Simulation summary

[r2SCAN+rVV10] (101) face of alpha-cristobalite (SiO₂) bearing 4.9 fluorine atoms per square nanometer, surface Si atom (bonded to 3 O and F, and to N of the adsorbate; 1.5 Å below the adsorbate-free surface's top heavy atom) beside intact adsorbed Zr(NMe2)4, adsorption density 0.61 nm⁻² (remark: at best metastable, as a reacted form is lower): smallest bond length d(Si–O) = 1.64 Å, maximum bond distance r_max(Si–O) = 1.71 Å, internuclear distance of the silicon-fluorine bond = 1.81 Å, silicon–nitrogen bond distance to the adsorbate = 1.85 Å